Simulation summary

VRh [Pm-3m] by MS2 → electronic density of states near the Fermi level (within about 0.2 eV) 0.965 states/eV per atom, average Fermi velocity 4.245 10⁵ m/s, spin polarization near the Fermi level 59.73 %, maximum spin magnetic moment on a single atom 1.380 μ_B
Ge4S7O [P1] by MS1 (remark: doubtful: it includes the strain energy of another functional's geometry) → formation energy -0.44 eV/atom
AuCu6Zn [P4/mmm], on the lattice of NiCu6Zn by vdW-DF3-opt1 → electronic density of states near the Fermi level (within about 0.2 eV) 0.249 states/eV per atom
tetragonal yttrium disilicide, (110) plane strained biaxially by +1.5% by PET-OMat-S (machine-learned potential) → E_strain 4.231 meV/atom, average in-plane stress (σxx + σyy)/2 (tensile > 0) 2.311 GPa
Hf2TiSe6 [C2/m] by HISS → calculated band gap Eg 1.00 eV
ilmenite-type LiNbO3 [R-3], +4.5% shear strain between [1-100] and [11-20] by DFT (r2SCAN) → lowest zone-centre optic mode frequency (negative when imaginary) 164.7 cm^-1
Sn2SSe3 [P-3m1] by rVV10 → average volume per atom 26.2 A^3/atom
Hf3Zr [Cmmm] by DFT (r2SCAN) → ρ(300 K) 34.0 μΩ·cm
AgSb2 [P-3m1] by hybrid DFT (HSE06) → calculated band gap Eg 0.00 eV
CsPbBr2Cl [Cmc21] by DFT (r2SCAN) → directionally averaged hole effective mass (harmonic mean) 0.616 mₑ, ω_max(Γ) of the simulation cell 159.0 cm^-1, alloy formation enthalpy from the Cmcm parent compounds CsPbBr3 and CsPbCl3 5.252 meV/atom
Y2NiSi [Amm2], cell parameters taken from Y2IrSi by vdW-DF3-opt2 → electronic density of states near the Fermi level (within about 0.2 eV) 0.943 states/eV per atom, average Fermi velocity 2.219 10⁵ m/s
Ag2CdGeSe2S2 [C2] by hybrid DFT (HSE06) → calculated band gap Eg 1.28 eV
NbSi3CGe3 [R3m] by DFT (r2SCAN) (remark: without LO-TO splitting) → highest optical phonon frequency at Γ 634 cm^-1
Mg2Zn3O5 [I-4m2], (001) plane strained biaxially by -3% by MS2 → calculated Eg^dir 1.390 eV; vs observed: Zn0.6Mg0.4O (alloy, wurtzite, P63mc): optical gap 4.35 eV (film, 298 K, direct-gap plot, excitonic edge, barrier layer, optical transmittance)
Cd2Zn2SSe3 [Amm2] by PET-MAD-S 1.6 (machine-learned potential) → lowest zone-centre optic mode frequency (negative when imaginary) 39.72 cm^-1
YRhTe [F-43m] by DFT (PBEsol) → calculated Eg^dir 0.359 eV